DFT-r2SCAN run on FeCo2 [P-3m1, No. 164] finished: interband ε2 at 0.5 eV = 23, interband ε2 at 0.75 eV = 12, interband ε2 at 1 eV = 14, interband ε2 at 1.25 eV = 9.6, interband ε2 at 1.5 eV = 13, interband ε2 at 2 eV = 17
DFT-r2SCAN run on Hf3ZrC2Se2 [P3m1, No. 156] finished: Drude plasma energy ħΩ_p = 3.08 eV, rms band velocity at the Fermi level = 6.01 ×10⁵ m/s, product of resistivity and mean free path = 33.6 ×10⁻¹⁶ Ω m², smallest intraband plasma frequency = 2.42 eV, maximum plasma energy ħω_p = 3.36 eV, ρλ product along the best axis = 27.8 ×10⁻¹⁶ Ω m²
r²SCAN+rVV10 run on Sr3Rh [Cmcm, No. 63] finished: N(EF) = 0.63 per eV per atom
DFT-HSE06 run on Li3CeBr6 [C2, No. 5] finished: size of the largest magnetic moment inside any cerium atomic sphere = 0.99 Bohr magnetons